* AgGe2As3 in Cc: MACE-MPA-0 (machine-learned potential) energy of formation 0.03 eV/atom
* Sc4WRu5 in P4/mmm: r2SCAN energy of formation -0.50 eV/atom
* Zn3SSeTe in Imm2: MACE-MPA-0 (machine-learned potential) energy of formation -0.63 eV/atom
* Y3Pt2Ni in P21/m: PBEsol energy of formation -0.96 eV/atom
* intermetallic Ta6RhPt5 in Immm: PBEsol energy of formation -0.65 eV/atom
* Ga4SiGeTe2 in I-4: PET-OMat-S+D3(BJ) (machine-learned potential) energy of formation -0.13 eV/atom
* KLi2F3 (potassium lithium fluoride) in I4/mmm: r2SCAN+D3(BJ) energy of formation -3.12 eV/atom
* intermetallic Ni5Ga4Al in P4/mmm: HSE06 (remark: doubtful: it includes the strain energy of another functional's geometry) energy of formation -0.50 eV/atom
* CsHg2TlTe4 (cesium mercury thallium telluride) in I222: LAK energy of formation -0.35 eV/atom
* intermetallic La3Pt4Zn4 in Immm: BEEF-vdW (remark: doubtful: it includes the strain energy of another functional's geometry) energy of formation -0.89 eV/atom
* Ba6Se3S2 in C2: PBEsol energy of formation -1.85 eV/atom
* LaRhPdSbAs in P4/nmm: SevenNet-0 (machine-learned potential) energy of formation -0.97 eV/atom
* Pd20Te7 in R-3: SG4 (remark: doubtful: it includes the strain energy of another functional's geometry) energy of formation -0.33 eV/atom
* In4Al4N2As5P in Cm: mBEEF (remark: doubtful: it includes the strain energy of another functional's geometry) energy of formation -0.37 eV/atom
* intermetallic RhPt5 in P4/mmm: HSE06 (remark: doubtful: it includes the strain energy of another functional's geometry) energy of formation 0.00 eV/atom
* BaTiO3 (barium titanium oxide) in C2221: PBEsol energy of formation -3.21 eV/atom; vs measured: BaTiO3 (P4mm): formation enthalpy = -1659.8 kJ/mol, or -3.4405 eV/atom (298 K)
* Pt2Zn4AlSi (platinum zinc aluminum silicide) in P-6m2: PBEsol energy of formation -0.45 eV/atom
* Ni6SnSe2 in I4mm: r2SCAN energy of formation -0.20 eV/atom
* Nb5Al in Cmmm: HSE06 (remark: doubtful: it includes the strain energy of another functional's geometry) energy of formation -0.15 eV/atom
* Zr5C4 (zirconium carbide) in R-3m: r2SCAN+SOC (remark: doubtful: it includes the strain energy of another functional's geometry) energy of formation -0.97 eV/atom
* ScTiRu6B in F-43m: r2SCAN energy of formation -0.29 eV/atom
* Ge13Si in R3: rSCAN (remark: doubtful: it includes the strain energy of another functional's geometry) energy of formation 0.00 eV/atom
* Mo6SbAs in Pm-3: HSE06 energy of formation 0.04 eV/atom
* intermetallic Zr3Au2Al in Fd-3m: HSE06 energy of formation -0.50 eV/atom